Calculations on β-quartz-type AlPO₄ ((0001) biaxial strain, ε = +1%) with PBEsol yield a calculated VBM–CBM gap of 5.46 eV. Experimentally, unstrained AlPO4 (phase not stated) has an optical gap of 8.1 eV.
Calculations on trigonal Co₅Ni₂Si₂Ge₂ (P3m1, trigonal) (uniaxial strain ∥ [112̄0]: +2%) with PBEsol yield an average transverse strain of -0.654 %.
With PET-OMAD-S+D3(BJ) (machine-learned potential), we obtain for CdTe (R-3m) an elastic stiffness constant C44 of 23.93 GPa and a ν_VRH of 0.292. As measured, CdTe (zincblende, F-43m) has a Poisson's ratio of 0.41.
With MACE-MPA-0 (machine-learned potential), we obtain for monoclinic Li₅RuO₄ (C2/m, monoclinic) a formation energy from the elements of -1.68 eV atom⁻¹.
Calculations on rhombohedral Pb₂MgSn₂Se₅ (R3̄m, rhombohedral) with PBEsol yield a formation energy from the elements of -0.61 eV atom⁻¹.
With rev-vdW-DF2, we obtain for ZnPbSi4N2 (P-6m2) (remark: doubtful: it includes the strain energy of another functional's geometry) a formation energy from the elements of 0.14 eV atom⁻¹.
With PBEsol, we obtain for monoclinic Sr₂MgGa₃ (Cm, monoclinic) a DOS within ~0.2 eV of E_F of 0.424 states/eV per atom.
With SevenNet-l3i5 (machine-learned potential), we obtain for trigonal Ga₆P₂AsSb₃ (P3m1, trigonal) a formation energy from the elements of -0.21 eV atom⁻¹.
With mBEEF, we obtain for tetragonal Ni₂B (I4/mcm, tetragonal) (uniaxial strain ∥ [001]: +1%) a DOS within ~0.2 eV of E_F of 0.557 states/eV per atom.
With rev-vdW-DF2, we obtain for trigonal RuSe₂ (P3̄m1, trigonal) a bulk elastic modulus of 64 GPa.
Calculations on hexagonal InTa₃Bi₅ (P6/mmm, hexagonal) ((101̄0) biaxial strain, ε = -3%) with PBEsol yield a calculated VBM–CBM gap of 0.00 eV.
With PET-OMat-S (machine-learned potential), we obtain for rhombohedral Pt₃Pd₄ (R3, rhombohedral) a lowest ω_opt(Γ) (< 0 if imaginary) of 95.91 cm⁻¹.